## cubic zinc indium sulfide (Fd3̄m, no. 227), temperature: 300
derived from AMSET without the carriers' screening of phonons (r²SCAN's bands fitted to HSE06's, with spin-orbit coupling), and from the phonons' Boltzmann equation (r²SCAN) results
peak figure of merit with holes at 900 K for the lattice scaled from 300 K: 0.506

## trigonal ordered CdTe₀.₅S₀.₅ (P3m1, no. 156)
derived from AMSET without the carriers' screening of phonons (r²SCAN's bands fitted to HSE06's, with spin-orbit coupling), and from the phonons' Boltzmann equation (r²SCAN+rVV10) results
peak figure of merit with holes at 900 K for the lattice scaled from 300 K: 0.54